compound	symmetry	case	functional	remark	result	experiment
tungsten (W)	Im3̄m	ε_[111] = -2.25%, uniaxial	r2SCAN meta-GGA	-	DOS within ~0.2 eV of EF 0.388 states/eV per atom; Fermi velocity averaged over the Fermi surface 8.510 10⁵ m/s; uniaxial normal stress (compression negative) -10.81 GPa	-
MoTi₅	P3̄m1	-	r2SCAN+SOC	-	DOS within ~0.2 eV of EF 1.811 states/eV per atom	-
IrRu7	Fm-3m	on the lattice of IrNi7	optB88-vdW	-	DOS within ~0.2 eV of EF 0.756 states/eV per atom	-
Al₅Pt	P3̄m1	-	DFT-LDA	-	DOS within ~0.2 eV of EF 0.383 states/eV per atom	-
D022 niobium trialuminide	-	biaxially strained by -1% in the (110) plane	DFT (PBEsol)	-	DOS within ~0.2 eV of EF 0.160 states/eV per atom; Fermi velocity averaged over the Fermi surface 2.918 10⁵ m/s; ΔE vs. the undeformed cell 3.431 meV/atom; half-trace of the in-plane stress tensor (compression negative) -3.589 GPa	-
AlGa₃N₂As₂	Pm	-	r2SCAN meta-GGA	-	DOS within ~0.2 eV of EF 0.021 states/eV per atom	-
ZnCuPdLa	R3m	-1.5% equibiaxial strain in (0001), other strain components zero	r2SCAN+rVV10	-	DOS within ~0.2 eV of EF 0.565 states/eV per atom; Fermi velocity averaged over the Fermi surface 5.193 10⁵ m/s; ΔE vs. the undeformed cell 5.828 meV/atom; half-trace of the in-plane stress tensor (compression negative) -3.268 GPa	-
RuH3	Pm-3m	-	DFT (PBEsol)	-	DOS within ~0.2 eV of EF 0.338 states/eV per atom; Fermi velocity averaged over the Fermi surface 5.960 10⁵ m/s; G_VRH 115.8 GPa; Young's modulus E in the Hill approximation 300.4 GPa; single-crystal elastic constant C11 523.5 GPa; single-crystal elastic constant C12 107.8 GPa	-
NiPd₅Ge₄	Pm	-	r2SCAN meta-GGA	-	DOS within ~0.2 eV of EF 0.200 states/eV per atom	-
Al₄AgCo₃	Im3̄m	-	r2SCAN meta-GGA	-	DOS within ~0.2 eV of EF 0.272 states/eV per atom; electron spin polarization in an energy window around EF 12.23 %; maximum local spin moment 0.975 Bohr magnetons	-
Ir₃SmB	Pm3̄m	+1.5% equibiaxial strain in (001), other strain components zero	DFT (PBEsol)	-	DOS within ~0.2 eV of EF 2.073 states/eV per atom; electron spin polarization in an energy window around EF 73.74 %; maximum local spin moment 5.143 Bohr magnetons; ΔE vs. the undeformed cell 10.97 meV/atom; half-trace of the in-plane stress tensor (compression negative) 7.556 GPa	-
Cd2PtSn	Cmc21	-	DFT (PBEsol)	-	DOS within ~0.2 eV of EF 0.351 states/eV per atom	-
ZnAg₂Ti₄Mg	R3̄m	-	HSE06 hybrid DFT	-	DOS within ~0.2 eV of EF 0.498 states/eV per atom; electron spin polarization in an energy window around EF -19.74 %; maximum local spin moment 1.120 Bohr magnetons	-
ZnPbS₂	P4/mmm	-	PBEsol+D3(BJ)	-	DOS within ~0.2 eV of EF 0.192 states/eV per atom; Fermi velocity averaged over the Fermi surface 7.385 10⁵ m/s	-
AgPt₅P	P4/mmm	-	AM05	-	DOS within ~0.2 eV of EF 0.755 states/eV per atom	-
Cu₂Ta	Immm	constrained to the VCu₂ lattice	HSE06 hybrid DFT	-	DOS within ~0.2 eV of EF 0.278 states/eV per atom; Fermi velocity averaged over the Fermi surface 6.203 10⁵ m/s	-
C49 titanium disilicide	Cmcm	-	DFT-LDA	-	DOS within ~0.2 eV of EF 0.266 states/eV per atom	-
Al₅Co₂Hf	I4/mmm	-	r2SCAN meta-GGA	-	DOS within ~0.2 eV of EF 0.414 states/eV per atom	-
Co₃Rh	P6̄m2	-	DFT (PBEsol)	-	DOS within ~0.2 eV of EF 1.092 states/eV per atom; Fermi velocity averaged over the Fermi surface 2.960 10⁵ m/s; electron spin polarization in an energy window around EF -25.15 %; maximum local spin moment 1.786 Bohr magnetons	-
Bi₂FeNb₆	P6̄2m	-	r2SCAN meta-GGA	-	DOS within ~0.2 eV of EF 0.727 states/eV per atom	-
Ir₂LaAsSi	I4mm	-	HSE06 hybrid DFT	-	DOS within ~0.2 eV of EF 0.262 states/eV per atom	-
TiRuAl3	P3m1	-	DFT-LDA	-	DOS within ~0.2 eV of EF 0.447 states/eV per atom	-
Fe₂MoTiAs₄	Pm	constrained to the CrMoFe₂As₄ lattice	DFT (PBEsol)	-	DOS within ~0.2 eV of EF 0.733 states/eV per atom; electron spin polarization in an energy window around EF 1.80 %; maximum local spin moment 1.519 Bohr magnetons	-
L12 FePd3	Pm-3m	-	LAK	-	DOS within ~0.2 eV of EF 0.524 states/eV per atom; Fermi velocity averaged over the Fermi surface 4.210 10⁵ m/s; electron spin polarization in an energy window around EF -52.89 %; maximum local spin moment 3.592 Bohr magnetons	ordered moment = 3.1 μB (ordered, for Fe)
HfTaC2	R-3m	-2% biaxial strain in the (10-10) plane	r2SCAN meta-GGA	-	DOS within ~0.2 eV of EF 0.255 states/eV per atom; Fermi velocity averaged over the Fermi surface 7.920 10⁵ m/s; half-trace of the in-plane stress tensor (compression negative) -14.08 GPa	-
TiAl3-type InPd₃	I4/mmm	+3.6% shear deformation between [100] and [001]	WC	-	DOS within ~0.2 eV of EF 0.440 states/eV per atom; Fermi velocity averaged over the Fermi surface 5.919 10⁵ m/s; ΔE vs. the undeformed cell 5.430 meV/atom; shearing stress (τ) 3.062 GPa	-
LaCuP	P63/mmc	-	HSE06 hybrid DFT	-	DOS within ~0.2 eV of EF 0.563 states/eV per atom	-
Ni₅Co	Cmmm	constrained to the CoPd₅ lattice	r2SCAN meta-GGA	-	DOS within ~0.2 eV of EF 1.261 states/eV per atom; electron spin polarization in an energy window around EF -77.31 %; maximum local spin moment 2.207 Bohr magnetons	-
gadolinium trihydride (GdH₃)	P6₃/mmc	-	mBEEF	-	DOS within ~0.2 eV of EF 0.018 states/eV per atom; maximum local spin moment 6.847 Bohr magnetons	-
U2TlSe6	Immm	+1.2% biaxial strain in the (001) plane	DFT (PBEsol)	-	DOS within ~0.2 eV of EF 1.504 states/eV per atom; electron spin polarization in an energy window around EF 92.03 %; maximum local spin moment 1.700 Bohr magnetons; ΔE vs. the undeformed cell 3.001 meV/atom; half-trace of the in-plane stress tensor (compression negative) 1.410 GPa	-
V₄C₂SnGe	P6̄m2	-	DFT (PBEsol)	doubtful: the average over energy may be far from the value at the Fermi level itself, and can even change the other way	DOS within ~0.2 eV of EF 0.674 states/eV per atom	-
Ru3Co2	I4/mmm	+2.4% uniaxial strain along [001], other dimensions held	HSEsol	doubtful: the cells may be in different spin or electronic states, so their differences needn't come from the stated change	DOS within ~0.2 eV of EF 0.531 states/eV per atom; electron spin polarization in an energy window around EF 4.86 %; maximum local spin moment 2.148 Bohr magnetons	-